First-principles data

Sc6NiZn5 (space group Immm) / GGA-PBEsol / formation energy from the elements: -0.40 eV per atom